## PH<sub>3</sub> adsorption on Ge(100)-2×1 with a single H on each atom of every dimer, associative (non-dissociative) adsorption at 0.78 nm⁻²
r²SCAN+rVV10 results
net QTAIM charge of the adsorbate: 0.00 e
adsorption-induced vacuum level shift: -0.12 eV

## atomic F adsorbed on AlN(10-10), with one F on each top Al and one H on each top N, 1.08 adsorbates per nm²
r²SCAN+rVV10 results
remark: a bond of the surface opens
net QTAIM charge of the adsorbate: -0.90 e
adsorption-induced vacuum level shift: -0.06 eV
adsorbate spin magnetic moment from Hirshfeld partitioning (absolute value): 0.00 μ_B

## Al(CH<sub>3</sub>)Cl adsorbed on the Al-terminated RuAl(100) surface
rev-vdW-DF2 results
net atoms-in-molecules (AIM) charge of the adsorbate: 0.30 e
ΔΦ upon adsorption (1 adsorbate per 1.07 nm²): 0.28 eV
highest harmonic vibrational frequency of the adsorbate: 2999 cm⁻¹

## SiCl<sub>4</sub> on a GaN(0001) slab with 75% as many F as top Ga atoms, associative (non-dissociative) adsorption at 0.95 nm⁻²
r²SCAN+rVV10 results
remark: partly dissociated, with a bond stretched by over 18%; the slab has an unscreened polarization field; at best metastable, as a reacted form is lower in r2SCAN+rVV10; a bond of the surface opens
net QTAIM charge of the adsorbate: 0.49 e
adsorption-induced vacuum level shift: -0.15 eV

## CH<sub>3</sub>C(CH)CHC(CH<sub>2</sub>)CH<sub>3</sub> on Ru(10-15)
rev-vdW-DF2 results
net atoms-in-molecules (AIM) charge of the adsorbate: -0.78 e
ΔΦ upon adsorption (1 adsorbate per 1.35 nm²): -0.61 eV
highest harmonic vibrational frequency of the adsorbate: 3063 cm⁻¹

## Sn(NMe2)4 adsorbed on W(110), with half a layer of O in threefold hollows (2×1), coverage 0.88 per nm², intact
r²SCAN+rVV10 results
remark: at best metastable, as a reacted form is lower in r2SCAN+rVV10
net QTAIM charge of the adsorbate: 0.22 e
adsorption-induced work function change: -1.30 eV

## CH<sub>3</sub>C(O)CHC(CH<sub>2</sub>)O adsorbed on Si-terminated IrSi(011) (axes b < a < c)
rev-vdW-DF2 results
net atoms-in-molecules (AIM) charge of the adsorbate: -2.16 e
ΔΦ upon adsorption (1 adsorbate per 1.57 nm²): -0.09 eV
highest harmonic vibrational frequency of the adsorbate: 3053 cm⁻¹

## XeF<sub>2</sub> on H-terminated Si<sub>0.5</sub>Ge<sub>0.5</sub>(100)-(2×1), with one H per dimer atom, associative (non-dissociative) adsorption at 0.82 nm⁻²
r²SCAN+rVV10 results
remark: one random arrangement of the alloy; at best metastable, as a reacted form is lower in r2SCAN+rVV10
net QTAIM charge of the adsorbate: -0.05 e
adsorption-induced vacuum level shift: 0.10 eV